Relaxed structures from a DFT study of C on O's site next to Si on Hf's site in HfZrO4 (Pc); polar orthorhombic phase, Hf and Zr in alternate (001) planes, at a 4-fold site of O

They can include metastable forms, forms that only their symmetry keeps from distorting, and reference structures, such as a clean host or a free molecule. Many lattices were held, and may come from another functional. Learned potentials proposed many of the starting structures, and made any amorphous part.

A supercell with the defect (1 C, 15 Hf, 63 O, 1 Si and 16 Zr atoms, charge +2), relaxed in r2SCAN:
96
Lattice="10.5309 0 -0.0159 -0.0154 5.0511 10.1562 5.2654 -10.1022 -0.008" pbc="T T T"
Hf 5.438 -8.9 0.013
Hf 8.099 -6.215 -0.011
Hf 13.345 -6.216 -0.003
Hf 5.449 -3.908 0.017
Hf 10.717 -3.913 0.006
Hf 2.79 -1.17 0.026
O 6.677 -0.214 1.208
O 6.695 -5.251 1.253
O 11.965 -5.24 1.293
O 4.068 -4.863 1.277
O 9.33 -4.883 1.255
O 1.419 -0.181 1.283
O 4.056 0.184 1.257
O 9.312 0.192 1.254
O 5.946 -7.939 1.823
O 11.211 -7.947 1.767
O 8.595 -7.227 1.782
O 13.865 -7.222 1.78
O 5.949 -2.895 1.81
O 11.214 -2.9 1.821
O 3.316 -2.165 1.81
O 8.58 -2.165 1.794
Zr 10.374 -6.268 2.543
Zr 5.121 -6.238 2.533
Zr 7.737 -3.857 2.528
Zr 13.005 -3.837 2.533
Zr 5.108 -1.185 2.522
Zr 10.373 -1.168 2.511
Zr 7.742 1.165 2.462
Zr 2.479 1.188 2.557
O 6.445 -5.217 3.833
O 3.706 -5.037 3.808
O 9.116 -4.855 3.814
O 1.207 -0.172 3.827
O 6.487 -0.128 3.798
O 3.85 0.164 3.816
O 9.105 0.192 3.795
O 11.79 -5.337 3.948
O 12.457 -7.766 4.24
O 9.75 -7.291 4.312
O 12.418 -2.86 4.332
O 4.5 -2.266 4.312
O 9.785 -2.181 4.334
O 7.098 -7.86 4.352
O 14.885 -7.242 4.355
O 7.146 -2.834 4.354
Si 13.315 -6.34 4.512
Hf 10.678 -3.819 5.018
Hf 10.657 1.196 5.04
Hf 8.09 -6.227 5.088
Hf 5.468 -3.859 5.095
Hf 2.796 -1.171 5.062
Hf 8.055 -1.139 5.051
Hf 5.436 1.193 5.06
C 13.369 -5.813 6.31
O 9.51 -4.981 6.32
O 6.682 -0.168 6.33
O 11.913 -0.214 6.32
O 4.057 0.215 6.319
O 9.279 0.231 6.333
O 6.755 -5.209 6.371
O 14.577 -4.929 6.393
O 11.27 -3.009 6.848
O 8.626 -2.193 6.819
O 6.007 2.222 6.817
O 5.942 -2.894 6.883
O 3.338 -2.137 6.857
O 11.152 2.149 6.87
O 3.286 2.848 6.901
O 8.485 3.164 7.137
Zr 5.101 -1.162 7.604
Zr 10.372 -1.208 7.58
Zr 2.444 1.146 7.617
Zr 7.722 1.2 7.63
Zr 7.767 -3.831 7.651
Zr 13.087 -3.823 7.673
Zr 5.058 3.768 7.715
Zr 10.494 3.834 7.726
O 11.748 -5.236 8.796
O 6.509 -5.207 8.938
O 9.097 -4.888 8.893
O 14.433 -4.857 8.925
O 6.508 -0.163 8.866
O 11.751 -0.219 8.896
O 3.853 0.195 8.891
O 9.137 0.18 8.87
O 7.152 -2.83 9.417
O 4.522 -2.182 9.414
O 9.783 -2.226 9.364
O 1.864 2.211 9.406
O 7.14 2.187 9.437
O 12.437 -2.871 9.465
O 4.504 2.835 9.475
O 9.813 2.838 9.471
Hf 10.688 -3.896 10.115
Hf 8.07 3.867 10.121

A supercell with the defect (1 C, 15 Hf, 63 O, 1 Si and 16 Zr atoms, charge +2), relaxed in HSE06:
96
Lattice="10.5309 0 -0.0159 -0.0154 5.0511 10.1562 5.2654 -10.1022 -0.008" pbc="T T T"
Hf 5.434 -8.895 0.027
Hf 8.1 -6.218 0.004
Hf 13.343 -6.226 0.002
Hf 5.447 -3.901 0.029
Hf 10.713 -3.91 0.015
Hf 2.787 -1.172 0.037
O 6.689 -0.199 1.214
O 6.707 -5.236 1.262
O 11.975 -5.229 1.296
O 4.081 -4.876 1.276
O 9.343 -4.896 1.264
O 1.429 -0.168 1.295
O 4.068 0.172 1.262
O 9.322 0.182 1.265
O 11.225 -7.929 1.749
O 5.958 -7.921 1.815
O 8.609 -7.243 1.773
O 13.88 -7.242 1.759
O 5.961 -2.877 1.798
O 11.224 -2.88 1.802
O 3.328 -2.181 1.798
O 8.591 -2.181 1.782
Zr 5.116 -6.238 2.542
Zr 7.731 -3.852 2.539
Zr 12.994 -3.833 2.535
Zr 5.101 -1.186 2.531
Zr 10.369 -1.167 2.522
Zr 7.74 1.172 2.47
Zr 10.374 -6.273 2.554
Zr 2.474 1.195 2.569
O 6.421 -5.195 3.837
O 3.673 -5.064 3.78
O 9.093 -4.867 3.817
O 1.19 -0.157 3.832
O 6.471 -0.112 3.802
O 3.832 0.146 3.818
O 9.09 0.187 3.8
O 11.76 -5.316 3.948
O 12.449 -7.746 4.216
O 7.092 -7.847 4.339
O 9.743 -7.306 4.299
O 14.884 -7.25 4.342
O 7.141 -2.815 4.342
O 12.405 -2.846 4.31
O 4.494 -2.28 4.3
O 9.774 -2.188 4.315
Si 13.317 -6.341 4.513
Hf 10.67 -3.815 5.021
Hf 10.658 1.203 5.049
Hf 8.094 -6.232 5.104
Hf 5.49 -3.834 5.116
Hf 2.793 -1.182 5.073
Hf 8.058 -1.135 5.063
Hf 5.429 1.194 5.076
C 13.394 -5.815 6.314
O 9.542 -5.005 6.319
O 6.694 -0.155 6.338
O 11.926 -0.207 6.331
O 4.066 0.201 6.325
O 9.294 0.222 6.343
O 6.78 -5.188 6.383
O 14.589 -4.944 6.396
O 11.288 -2.999 6.83
O 3.36 -2.162 6.842
O 8.647 -2.212 6.805
O 6.016 2.229 6.815
O 5.968 -2.868 6.88
O 11.169 2.168 6.858
O 3.301 2.83 6.89
O 8.503 3.157 7.123
Zr 5.094 -1.159 7.617
Zr 10.373 -1.214 7.59
Zr 2.44 1.15 7.629
Zr 7.719 1.204 7.642
Zr 7.767 -3.818 7.676
Zr 13.09 -3.834 7.673
Zr 5.058 3.759 7.726
Zr 10.494 3.828 7.743
O 11.737 -5.227 8.794
O 6.496 -5.193 8.946
O 9.087 -4.903 8.893
O 14.421 -4.868 8.931
O 11.736 -0.207 8.899
O 6.493 -0.149 8.871
O 3.836 0.181 8.891
O 9.122 0.166 8.874
O 9.772 -2.242 9.345
O 12.428 -2.862 9.44
O 7.144 -2.819 9.413
O 4.514 -2.193 9.398
O 1.851 2.227 9.388
O 7.13 2.201 9.421
O 4.49 2.821 9.464
O 9.802 2.825 9.456
Hf 10.691 -3.893 10.12
Hf 8.07 3.861 10.134

A supercell with the defect (1 C, 15 Hf, 63 O, 1 Si and 16 Zr atoms, charge +2), relaxed in PBEsol:
96
Lattice="10.5309 0 -0.0159 -0.0154 5.0511 10.1562 5.2654 -10.1022 -0.008" pbc="T T T"
Hf 5.438 -8.898 0.013
Hf 13.345 -6.214 -0.004
Hf 5.45 -3.907 0.014
Hf 10.717 -3.914 0.004
Hf 2.791 -1.17 0.026
O 6.675 -0.213 1.216
O 6.694 -5.249 1.259
O 11.962 -5.237 1.296
O 4.066 -4.862 1.281
O 9.328 -4.883 1.261
O 1.418 -0.179 1.291
O 4.055 0.183 1.264
O 9.311 0.194 1.262
O 5.95 -7.934 1.82
O 11.215 -7.944 1.765
O 8.599 -7.23 1.779
O 13.863 -7.217 1.786
O 5.952 -2.892 1.808
O 11.218 -2.894 1.817
O 3.321 -2.167 1.808
O 8.583 -2.167 1.795
Zr 10.37 -6.266 2.538
Zr 5.119 -6.234 2.531
Zr 7.735 -3.858 2.527
Zr 13.003 -3.838 2.528
Zr 5.106 -1.183 2.522
Zr 10.37 -1.166 2.511
Zr 7.739 1.164 2.462
Zr 2.475 1.188 2.555
O 6.452 -5.221 3.835
O 3.722 -5.016 3.814
O 9.118 -4.853 3.815
O 1.205 -0.174 3.829
O 6.487 -0.13 3.801
O 3.85 0.169 3.818
O 9.103 0.19 3.798
O 11.794 -5.338 3.938
O 12.453 -7.78 4.239
O 7.102 -7.865 4.348
O 9.753 -7.283 4.309
O 14.891 -7.242 4.34
O 12.42 -2.862 4.326
O 7.147 -2.839 4.35
O 4.505 -2.255 4.312
O 9.787 -2.18 4.332
Si 13.312 -6.337 4.507
Hf 10.682 -3.819 5.019
Hf 10.658 1.196 5.037
Hf 8.09 -6.224 5.086
Hf 5.467 -3.86 5.09
Hf 2.798 -1.171 5.06
Hf 8.054 -1.14 5.051
Hf 5.436 1.194 5.058
C 13.383 -5.82 6.317
O 9.502 -4.976 6.327
O 6.679 -0.168 6.337
O 11.911 -0.214 6.326
O 4.054 0.214 6.326
O 9.278 0.229 6.34
O 6.749 -5.21 6.379
O 14.569 -4.936 6.408
O 11.27 -3.004 6.85
O 8.625 -2.194 6.821
O 6.009 2.224 6.819
O 5.942 -2.893 6.88
O 3.34 -2.14 6.854
O 11.155 2.15 6.867
O 3.288 2.845 6.898
O 8.488 3.16 7.137
Zr 7.761 -3.833 7.649
Zr 5.098 -1.162 7.601
Zr 10.368 -1.206 7.579
Zr 2.441 1.143 7.614
Zr 7.717 1.199 7.628
Zr 13.083 -3.819 7.678
Zr 5.052 3.769 7.711
Zr 10.497 3.83 7.735
O 11.745 -5.237 8.801
O 6.508 -5.205 8.944
O 9.093 -4.887 8.896
O 14.43 -4.858 8.93
O 6.507 -0.165 8.868
O 11.751 -0.22 8.896
O 3.851 0.196 8.893
O 9.137 0.181 8.872
O 7.151 -2.831 9.41
O 4.52 -2.18 9.408
O 9.785 -2.222 9.361
O 1.862 2.212 9.397
O 7.143 2.182 9.435
O 12.439 -2.875 9.466
O 4.503 2.837 9.47
O 9.814 2.841 9.471
Hf 10.687 -3.897 10.113
Hf 8.084 -1.164 10.142
Hf 8.068 3.867 10.122

A supercell with the defect (1 C, 15 Hf, 63 O, 1 Si and 16 Zr atoms, charge +2), relaxed in RPBE:
96
Lattice="10.5309 0 -0.0159 -0.0154 5.0511 10.1562 5.2654 -10.1022 -0.008" pbc="T T T"
Hf 5.442 -8.902 0.001
Hf 13.345 -6.213 -0.013
Hf 5.449 -3.91 0.004
Hf 10.718 -3.914 -0.005
Hf 2.794 -1.172 0.014
O 6.678 -5.266 1.246
O 9.311 -4.87 1.25
O 6.662 -0.229 1.205
O 9.298 0.205 1.248
O 11.947 -5.253 1.289
O 4.049 -4.848 1.276
O 1.405 -0.195 1.276
O 4.041 0.195 1.254
O 5.933 -7.953 1.843
O 11.199 -7.961 1.79
O 8.582 -7.218 1.798
O 13.845 -7.202 1.812
O 5.936 -2.911 1.831
O 3.305 -2.155 1.831
O 8.569 -2.154 1.814
O 11.201 -2.916 1.85
Zr 10.367 -6.263 2.529
Zr 5.116 -6.235 2.52
Zr 7.735 -3.864 2.514
Zr 13.002 -3.845 2.523
Zr 5.106 -1.183 2.511
Zr 10.368 -1.166 2.5
Zr 2.475 1.181 2.544
Zr 7.737 1.162 2.456
O 6.464 -5.243 3.82
O 3.737 -5.002 3.822
O 9.134 -4.841 3.803
O 1.219 -0.193 3.817
O 6.5 -0.15 3.788
O 3.863 0.185 3.806
O 9.115 0.2 3.785
O 11.812 -5.363 3.933
O 12.475 -7.8 4.269
O 9.769 -7.267 4.325
O 4.526 -2.232 4.332
O 7.118 -7.887 4.368
O 14.903 -7.221 4.367
O 7.166 -2.866 4.368
O 12.449 -2.889 4.357
O 9.81 -2.165 4.356
Si 13.317 -6.341 4.507
Hf 10.691 -3.825 5.013
Hf 8.053 -1.146 5.04
Hf 5.44 1.192 5.045
Hf 10.657 1.193 5.031
Hf 8.089 -6.225 5.074
Hf 5.455 -3.873 5.072
Hf 2.8 -1.165 5.054
C 13.343 -5.811 6.306
O 9.486 -4.962 6.321
O 6.666 -0.183 6.325
O 11.896 -0.222 6.314
O 4.042 0.229 6.316
O 9.261 0.242 6.329
O 6.725 -5.227 6.36
O 14.544 -4.915 6.392
O 8.607 -2.181 6.842
O 5.996 2.215 6.831
O 11.251 -3.019 6.869
O 5.918 -2.915 6.897
O 3.318 -2.118 6.883
O 11.136 2.138 6.892
O 3.271 2.865 6.923
O 8.463 3.172 7.147
Zr 7.761 -3.844 7.628
Zr 5.098 -1.164 7.591
Zr 10.366 -1.203 7.569
Zr 2.443 1.144 7.606
Zr 7.717 1.195 7.615
Zr 15.75 -6.257 7.698
Zr 13.072 -3.822 7.66
Zr 5.06 3.778 7.698
O 11.758 -5.25 8.787
O 6.52 -5.227 8.922
O 9.105 -4.87 8.883
O 14.442 -4.837 8.913
O 6.519 -0.179 8.853
O 11.761 -0.236 8.883
O 3.865 0.212 8.881
O 9.149 0.197 8.857
O 7.173 -2.854 9.421
O 4.547 -2.152 9.439
O 9.808 -2.199 9.383
O 1.894 2.178 9.433
O 12.46 -2.896 9.486
O 7.166 2.16 9.455
O 4.532 2.861 9.484
O 9.838 2.865 9.485
Hf 10.686 -3.897 10.107
Hf 8.083 -1.165 10.13
Hf 8.071 3.871 10.108
